First-principles data

[r2SCAN+rVV10] C₇H₁₄NNaO₉P₂ in P1̄: band-gap shift per unit pressure = 2.8 meV/GPa, theoretical V(dE_g/dV) = -0.07 eV, theoretical derivative of the smallest direct gap with respect to ln V = -0.27 eV, K = 24.9 GPa
[DFT-r2SCAN] α-potassium yttrium tungstate: band-gap shift per unit pressure = -0.1 meV/GPa, theoretical V(dE_g/dV) = 0.01 eV, theoretical derivative of the smallest direct gap with respect to ln V = 0.50 eV, K = 101 GPa
[r2SCAN+U] NiNb2O6 in P1: band-gap shift per unit pressure = -22.8 meV/GPa, theoretical V(dE_g/dV) = 3.63 eV, volume scaling exponent of the magnetic moment = 0.07, K = 159 GPa
[r2SCAN+rVV10] Sr5Sb3F in I4/mcm: band-gap shift per unit pressure = -43.3 meV/GPa, theoretical V(dE_g/dV) = 1.61 eV, theoretical derivative of the smallest direct gap with respect to ln V = -1.34 eV, K = 37.1 GPa
[DFT-r2SCAN] α-bismuth stannate in Cc: band-gap shift per unit pressure = 4.8 meV/GPa, theoretical V(dE_g/dV) = -0.55 eV, K = 116 GPa
[DFT-r2SCAN] Sr₂Cu₂ZnO₂Se₂ in I4/mmm: band-gap shift per unit pressure = 86.1 meV/GPa, theoretical V(dE_g/dV) = -6.66 eV, theoretical derivative of the smallest direct gap with respect to ln V = -6.66 eV, K = 77.4 GPa
[DFT-r2SCAN] SrCuN in C2/c: band-gap shift per unit pressure = -8.3 meV/GPa, theoretical V(dE_g/dV) = 0.57 eV, theoretical derivative of the smallest direct gap with respect to ln V = 0.57 eV, K = 68.5 GPa
[DFT-r2SCAN] Ba3WN4 in Pbca: band-gap shift per unit pressure = 13.4 meV/GPa, theoretical V(dE_g/dV) = -0.64 eV, theoretical derivative of the smallest direct gap with respect to ln V = -0.70 eV, K = 47.5 GPa
[r2SCAN+U] Cr₂RhWO₈ in Cmmm: band-gap shift per unit pressure = -4.5 meV/GPa, theoretical V(dE_g/dV) = 1.05 eV, theoretical derivative of the smallest direct gap with respect to ln V = 0.81 eV, volume scaling exponent of the magnetic moment = 0.53, K = 235 GPa
[DFT-r2SCAN] calcium metaphosphate in Cc: band-gap shift per unit pressure = 60.8 meV/GPa, theoretical V(dE_g/dV) = -3.74 eV, theoretical derivative of the smallest direct gap with respect to ln V = -3.80 eV, K = 61.6 GPa
[DFT-r2SCAN] Lu₂CuO₄ in I4/mmm: band-gap shift per unit pressure = 0.9 meV/GPa, theoretical V(dE_g/dV) = -0.15 eV, theoretical derivative of the smallest direct gap with respect to ln V = -0.01 eV, volume scaling exponent of the magnetic moment = 0.21, K = 167 GPa
[DFT-r2SCAN] samarium scandate in Pnma (remark: 4f levels left out): band-gap shift per unit pressure = 11.0 meV/GPa, theoretical V(dE_g/dV) = -1.94 eV, theoretical derivative of the smallest direct gap with respect to ln V = -1.94 eV, K = 177 GPa